DFT results

## Al3 Rh2 Ti1 (space group P4/mmm)
PET-OMat-S (machine-learned potential) results
bulk elastic modulus: 147 GPa

## B4 Hf1 Ta1 (space group P6/mmm)
AM05 results
remark: doubtful: it includes the strain energy of another functional's geometry
heat of formation: -0.98 eV atom⁻¹

## Hf1 Se3 (space group P2_1/m)
DFT-LDA results
calculated band gap: 0.21 eV
experimental value: optical gap = 1.02 eV (ZrSe3 type, diffuse reflectance spectroscopy)

## yavapaiite-type BaZrP2O8
DFT (r2SCAN) results
remark: without LO-TO splitting
highest optical phonon frequency at Γ: 1192 1/cm

## post-perovskite CaPtO3
hybrid DFT (HSE06) results
calculated band gap: 3.17 eV

## AlZr6Sn (space group P-6m2)
DFT (PBEsol) results
remark: without LO-TO splitting
highest optical phonon frequency at Γ: 244 1/cm

## Mg1 O4 S1 (space group I-4)
WC results
calculated minimum direct energy gap: 5.881 eV

## Bi1 Zn1 Zr1 (space group P4/nmm)
DFT (r2SCAN) results
average volume per atom: 22.8 A^3/atom

## Mo1 Na2 O2 Te2 (space group C2/c)
hybrid DFT (HSE06) results
remark: without LO-TO splitting
highest optical phonon frequency at Γ: 938 1/cm

## Al4 As1 P2 Sb1 (space group P3m1)
PET-OMat-S (machine-learned potential) results
remark: without LO-TO splitting
highest optical phonon frequency at Γ: 420 1/cm

## Ni3Sn (space group P63/mmc), +0.8% biaxial strain in the (0001) plane
DFT (r2SCAN) results
D(E) averaged from about 0.2 eV below to about 0.2 eV above E_F: 0.580 states/eV per atom
total energy per atom referenced to zero strain: 1.661 meV per atom
mean in-plane stress σ_∥ (positive = tensile): 2.586 GPa

## orthorhombic MgSiN2
optB88-vdW results
average volume per atom: 10.9 A^3/atom